Task: estimate the DFT-PBEsol result for Li on the Zn site (LiZn) in Y<sub>5</sub>Zn<sub>2</sub>Bi [I4/mcm] (sublattice concentration 1/8).
Answer: density of states within about 0.4 eV of the Fermi level 0.976 states/eV per atom

Q: What does DFT-PBEsol give for S on the As site (SAs) (next to 4 Ga) in ordered Ga<sub>2.5</sub>Al<sub>1.5</sub>N<sub>3</sub>As [P3m1] (sublattice concentration 1/6)?
A: The substitution energy is -2.35 eV.

Task: estimate the HISS result for the (110) surface of La<sub>2</sub>AgCu [P4/mmm] (5.2 Å thick film).
Answer: density of states within about 0.2 eV of the Fermi level 1.052 states/eV per atom

Q: What does hybrid DFT (HSE06) give for In on the Al site (InAl) in Cr<sub>3</sub>Al [Pm-3n] (with 25% indium)?
A: The density of states within about 0.4 eV of the Fermi level is 0.516 states/eV per atom.